Calculated properties

Within BEEF-vdW on rev-vdW-DF2 geometries, an ordered monolayer of the thiol C8H18S (R-SH → RS* + ½ H2, R = octyl) on bare (111)-oriented aluminum surface (4.15 molecules per nm², 2 per cell) (remark: not checked against measurements; a thicker slab binds a little more weakly) is found to have a reaction energy per molecule (from the uncoated surface and the gas, negative if favourable) of -1.52 eV.

A surface Hf atom (bonded to 5 O, and to O of the adsorbate; 0.8 Å below the adsorbate-free surface's top heavy atom) beside adsorbed atomic O on clean (001)-oriented monoclinic HfO₂ surface (coverage 0.95 per nm²) was studied in HSE06 ΔSCF on r2SCAN+rVV10 geometries (remark: its lab check passed, but had no case like this; the surface is metastable, as it has a lower form; its calibration, in a metal, may not carry over; less sure for a transition metal in a compound), where its core-level Hf 4f7/2 binding energy (from the vacuum level of the adsorbate-free surface, calibrated to one measured line) equals 22.25 eV.

the Co-on-Ni substitutional defect at a CsCl-type NiAl Σ5 (210)[001] symmetric tilt CSL boundary (5.45 solute atoms per nm²) was studied in r2SCAN + Landauer transport (remark: this method missed its lab check on pure metals' clean boundaries; the solute hardly binds there; the solute's site lies off the boundary plane; what a magnetic solute adds depends strongly on the functional; the functionals differ on the solute's moment; may not be converged), where its specific resistance of one spin channel alone (spin up) equals 1.54 fΩ m² and its specific resistance of one spin channel alone (spin down) equals 3.59 fΩ m².

Within r²SCAN, an intact N₂ molecule in the interstitial space of amorphous In–Ga–Zn oxide (In/Ga/Zn = 2/1/3) (mean over sites beside voids) (remark: a learned potential made the glass; not checked against measurements; a lower hop is often missed; one hop doesn't show how mobile it is) is found to have a lowest single-hop barrier (charge 0, N2 moves to another place) of 1.70 eV.

Within HSE06, the F_N–Al_Ga pair in wurtzite GaN (charge +1, spin 1/2, about Cs symmetry, nucleus: N with 4 Ga at 1.91 to 1.97 Å, 3.75 Å from the atom with the most spin, mean of 2 alike) (remark: this charge is never the stable one) is found to have a principal ¹⁴N hyperfine value (smallest in size) of 9.63 MHz, a principal ¹⁴N hyperfine value (middle in size) of 9.70 MHz, a principal ¹⁴N hyperfine value (largest in size) of 13.1 MHz and a core-polarization part of the isotropic ¹⁴N hyperfine coupling of -0.88 MHz.

Within ωB97X-D3(BJ), the gas-phase ligand exchange Rh(hfac)(CO)2 + Si2H6 → RhH(CO)2 + CF3C(O)CHC(CF3)OSiH2SiH3 (hfac: hexafluoroacetylacetonate) is found to have a Rh-H distance (new bond in the first product) of 1.52 Å, a Rh-H Mayer bond order (new bond in the first product) of 0.92, a Hirshfeld charge on the Rh in the first product of 0.08 e, a Si-O distance (new bond in the second product) of 1.71 Å, a Si-O Mayer bond order (new bond in the second product) of 0.97 and a Hirshfeld charge on the Si at the reaction site in the second product of 0.30 e.

The reaction Mg* + F* + CF3COOH(g) → Mg(CF3COO)* + HF(g) at a top Mg atom (originally bonded to 5 F) on MgF₂(110) (1.58 nm² cell) was studied in HSE06-D3(BJ)//r2SCAN+rVV10 (remark: not checked against measurements), where its reaction energy of the ligand's uptake equals -0.46 eV.

An In atom (bonded to 6 O; 3.31 Å from the defect) at interstitial H (charge +1; as a hydroxyl; nearest metals Zn at 2.3 Å, Ga at 2.4 Å, In at 2.6 Å, Ga at 3.0 Å and In at 3.0 Å) in amorphous indium gallium zinc oxide with an atomic ratio of In:Ga:Zn = 3:2:1 was studied in r²SCAN (remark: not checked against measurements; a learned potential made the glass; without the cell's charged background, about 0.2 eV higher per unit of positive charge; with the core hole its sign may differ), where its initial-state In 1s binding-energy shift (relative to its element's mean in the defect-free film) equals 0.23 eV and its initial-state In 1s binding-energy shift (relative to the same atom without the defect) equals -0.02 eV.

Within HSE06-D3(BJ)//r2SCAN+rVV10, the ligand transfer F* + B(CH3)3 → CH3* + BF(CH3)2, which hands CH3 to the added Al atom (originally bonded to 5 F) on α-AlF₃(011̄2) with one extra AlF₃ formula unit (1.92 nm² cell) (remark: not checked against measurements; the product has a lower form) is found to have a reaction energy (from the separated reactants to the separated products) of 0.50 eV and a desorption energy of the gaseous product of 0.56 eV.

The reaction Pb(CH3)2* → Pb vacancy + Pb(CH3)2(g) at a top Pb atom (originally bonded to 7 F) on β-PbF₂(111) surface (1.35 nm² cell) was studied in RPBE//r2SCAN+rVV10 (remark: not checked against measurements; may include a rearrangement of the surface; the vacancy's form may be peculiar to r2SCAN+rVV10), where its desorption energy of the etch product equals 1.41 eV.

Within r2SCAN+rVV10 with HSE06 band edges, a Cd_In center in zinc-blende InSb in F4̄3m (with the pure elements as reservoirs) (remark: an unsure finite-size correction; not checked against measurements) is found to have a formation energy with Fermi level in mid gap of 0.64 eV and a most stable charge with Fermi level in mid gap of -1 e.

Within LAK on r2SCAN geometries, a Zn atom (bonded to 4 O; 2.90 Å from the defect) at interstitial H (charge -1; as a hydroxyl; nearest metals Zn at 2.2 Å, In at 2.5 Å, Zn at 2.5 Å, Zn at 2.6 Å and Zn at 2.7 Å) in a-In-Zn-O (cation ratio In:Zn = 1:2) (remark: such values missed their lab check; a learned potential made the glass; it may ionize in a larger cell; metals trap two of the electrons, and in HSE06 such forms are almost never as stable as charge +1; includes a lasting rearrangement of the glass) is found to have a quadrupole coupling C_Q of ⁶⁷Zn of -13.7 MHz.

Within DD-RSH-CAM, Er on Si's site in Si2CN4 in Aea2 (remark: the carriers may be the host's own; a charge may not be stable; this method missed its lab check; 4f levels left out) is found to have a transition level above valence band (+3/+2) of 1.47 eV, a transition level below conduction band (+3/+2) of 5.98 eV, a transition level above valence band (+2/0) of 1.56 eV and a transition level below conduction band (+2/0) of 5.90 eV.

Within r2SCAN molecular dynamics, one impact of a neutral 35 eV Ar atom on initially bare Si(100), with buckled dimers (p(2×2)), after adding 13.5 F per nm² (incident along the normal, aimed at a point 0.1 Å from the highest Si atom, on a line that passes 1.30 Å from F 0.8 Å above the top and 1.50 Å from F 0.6 Å above the top, slab at 0 K) (remark: not checked against measurements; one trajectory, not a mean) is found to have a kinetic energy of the reflected Ar of 2.25 eV, a share of its energy that the reflected Ar keeps of 6.4 %, an exit angle of the reflected Ar (from the normal) of 22 degrees and a scattering angle of the reflected Ar (from its incident direction) of 158 degrees.

the exit-channel complex of the gas-phase IrCl₃ + SiH₂Cl₂ → Ir(SiHCl₂)Cl₂ + HCl silylation (triplet) was studied in ωB97M-V//ωB97X-D3(BJ) (remark: not checked against measurements; strong spin-orbit coupling is left out), where its enthalpy at 298 K relative to the separated reactants equals -120.6 kJ/mol.

Si_ad on the (111) face of Pd (1.7 Si atoms/nm², most stable site) was studied in rev-vdW-DF2 (remark: this method missed its lab check on pure metals), where its adsorption energy (Si taken from solid Si, negative if exothermic) equals -1.33 eV.

outward migration of oxygen at the Ir(211) stepped surface (the most weakly bound atom of an adsorbed layer of 15.1 O atoms/nm² (11 per cell), with the others left on the surface, from its most stable site up to 2.15 Å deep to that on the surface) was studied in BEEF-vdW on rescaled rev-vdW-DF2 geometries (remark: not checked against measurements), where its overall barrier (without zero-point energy) equals 2.32 eV.

the TiN/Al₀.₆₇Sc₀.₃₃N/TiN stack in short circuit ((0001)-oriented wurtzite film, Ti-terminated (111) electrodes) (8 cation planes thick, ordered alloy with zigzag chains of the rarer cation, rock-salt TiN strained to fit the film, abrupt single-domain model, polarized from bottom to top, with one added H atom in the layer of cation plane 4 from the bottom, one per 55 Å², neutral cell) was studied in PBEsol on r2SCAN+rVV10 geometries (remark: not checked against measurements; the electrode is strained by up to 5.6%), where its formation energy of the added H (relative to H2 at 0 K, uncorrected) equals 1.15 eV.

Within PW6B95-D3(BJ)//ωB97X-D3(BJ), the product complex for the gas-phase ligand-exchange reaction RhH₂Cl + SiH₄ → RhH₃ + SiH₃Cl (singlet) (remark: not checked against measurements) is found to have an enthalpy at 298 K relative to the separated reactants of -145.8 kJ/mol.

an adatom of N on free-standing monolayer 1T-PtS2 was studied in r2SCAN+rVV10 (remark: the same atoms are lower as another defect; not checked against measurements), where its binding energy of the free neutral atom to the sheet (positive if bound) equals 2.27 eV.

Within HSE06, V_Ga near the interface of pseudomorphic Al₀.₅Ga₀.₅N on GaN(0001) (6.0 Å into the Al0.5Ga0.5N from interface 2, the N face, (000-1), of GaN against Al0.5Ga0.5N, at a site bonded to 4 N) (remark: one site in one model; the defect moves or rebonds away from this site; a broken-symmetry spin state; this method missed its lab check) is found to have an effective correlation energy U (charge +1) of 0.30 eV.

the second intermediate in the aqueous cleavage of the Sc-N bond of ScCl2(H2O)-NHSc(OH)2(H2O) (a cluster model of ScN) by HF2⁻ (3 further explicit waters, etchant at 1 mol/L, a path on which the metal first binds the new group; at this point: with the bond whole and a new group other than water on the metal) was studied in B3LYP-D4/C-PCM, where its Sc-N distance (bond to the leaving group) equals 2.226 Å.

SiHCl₃(ads) → SiCl₃(ads) + H(ads) on MoSi₂(112) (tetragonal, Si termination, I precoverage 5.6 nm⁻²) (1.24 nm² cell) was studied in harmonic transition-state theory on r2SCAN+rVV10//rev-vdW-DF2 (remark: the same calculation in rev-vdW-DF2 missed its lab check on clean surfaces' barriers; the surface itself rearranges; the barrier may be too high, as the path starts above the reactants' lowest state; the layer rearranges into a higher form than its reference, and a lower one may exist; the search may have missed a lower arrangement of the layer; may be too fast, as any rise to the separated fragments isn't counted), where its log10 of the forward rate constant in s⁻¹ (200 °C) equals -12.5, its log10 of the forward rate constant in s⁻¹ (300 °C) equals -8.2 and its log10 of the forward rate constant in s⁻¹ (400 °C) equals -5.1.

Within LC-ωPBE, an interfacial Ge dangling bond (Si₂Ge back-bonds) at SiO₂ on unstrained Si₀.₂₅Ge₀.₇₅(001) (0.9 Å into the Si0.25Ge0.75 from interface 1, total charge 0, reaction: Ge• + HF → Ge-F + H) (remark: one path at one site in one model; the released atom ends up bonded, not free; an end point may not be fully relaxed; not checked against measurements) is found to have an energy of the initial state relative to the neutral dangling bond alone and HF in the gas of -0.08 eV and an energy of the transition state relative to the neutral dangling bond alone and HF in the gas of 1.54 eV.

the gas-phase protolysis Ru(CH3)Cp(CO)2 + HBr → RuCpBr(CO)2 + CH4 was studied in transition-state theory with Eckart tunneling on ωB97M-V//ωB97X-D3(BJ) (remark: this method missed its lab check on rates), where its log10 of the reaction probability per collision (100 °C, high-pressure limit) equals -13.2, its log10 of the reaction probability per collision (200 °C, high-pressure limit) equals -11.3, its log10 of the reaction probability per collision (300 °C, high-pressure limit) equals -10.1 and its log10 of the reaction probability per collision (400 °C, high-pressure limit) equals -9.1.

Within HSE06, a Zn_Ga center in ordered Ga₀.₂₅Al₀.₇₅P in P4̄3m (an ordered alloy, with the pure elements as reservoirs) (remark: not checked against measurements) is found to have a formation energy with Fermi level in mid gap of 0.68 eV, a most stable charge with Fermi level in mid gap of -1 e and a formation energy with Fermi level at valence band top (charge -1) of 1.83 eV.

Within harmonic transition-state theory on rev-vdW-DF2, the reaction HfCp2N* + H* → HfCpN* + CpH* on Hf/N-terminated HfN(100) (remark: this method missed its lab check on barriers; the saddle is only one stage's, and another may be higher; the barrier may be far too high, as the path may not begin at the reactant's lowest pose; DFT didn't follow the whole path) is found to have a log10 of the backward rate constant in s⁻¹ (300 °C, per site at unit coverages) of 0.9.

A Crᵢ center in yttrium aluminum garnet (Y₃Al₅O₁₂) was studied in r2SCAN with HSE06 band edges (remark: a lower state may be missing; less sure for a partly filled d or f shell; an unsure finite-size correction; the host's gap may be too narrow), where its transition level above valence band (+4/+3) equals 1.24 eV, its transition level below conduction band (+4/+3) equals 5.02 eV, its transition level above valence band (+3/+2) equals 3.49 eV and its transition level below conduction band (+3/+2) equals 2.77 eV.

A Moᵢ center in antimonselite (Sb₂Se₃) was studied in r2SCAN+rVV10, where its distance from the Mo atom to its nearest neighbour, Se (charge -4) equals 2.60 Å.

the reaction SiBr2Cl2* → SiBr2Cl* + Cl* on Si-terminated ZrSi2(021) (axes c < a < b) was studied in rev-vdW-DF2 (remark: this method missed its lab check; DFT didn't follow the whole path), where its activation barrier from the adsorbed reactant equals 0.18 eV and its energy of the transition state relative to the gas-phase reactant equals -0.27 eV.

gaseous MgCl(OtBu) (name: (tert-butoxo)chloromagnesium) was studied in G0W0@ωB97X-D3(BJ)//ωB97X-D3(BJ), where its binding energy of occupied level 1 (counted from the highest, with levels of like energy grouped) equals 9.9 eV.

Within DD-RSH-CAM, a Mgᵢ center in ordered AlSb₀.₁₂₅As₀.₈₇₅ in F4̄3m (an ordered alloy) (remark: the guest may have taken a host atom's site) is found to have a distance from the Mg atom to its nearest neighbour, As (charge 0) of 2.47 Å.